Crystal & Symmetry & System & Theory & Remark & Result \\
\hline
Sn3Ge5Si4C4 & Cm & - & PET-OMat-S (machine-learned potential) & - & average volume per atom 17.1 Å^3/atom \\
4H-SiC & P6_3mc & gallium substituting for silicon (site 1 of 2), 1 in 16 & r2SCAN meta-GGA & - & substitutional energy 2.56 eV \\
Sr3P4(010) surface & Fdd2 & 4.3 Å film & DFT (PBEsol) & - & VBM depth below vacuum 3.28 eV \\
rutile CrO2 & P42/mnm & - & DFT (PBEsol) & - & electronic DOS in a window of about ±0.2 eV centered on the Fermi energy 0.255 states/eV per atom; spin polarization P close to the Fermi level 99.99 %; maximum local spin moment 2.064 μ_B \\
NaNO2 & Imm2 & (110) surface, 15.2 Å film & DFT (PBE) & - & electron affinity χ 3.38 eV \\
Al2PAs(11-20) surface & P3m1 & 11.8 Å film & HSE06@PBE & - & calculated band gap 2.29 eV \\
Cs3RbF4 & Pm-3m & Ba substituting for Rb, 1 in 4 & optB88-vdW & - & calculated largest gap near EF 5.001 eV; calculated energy gap between occupied and unoccupied states 0.000 eV \\
SnMn3(0001) surface & P6_3/mmc & 6.4 Å film & r2SCAN meta-GGA & doubtful & WF 4.34 eV \\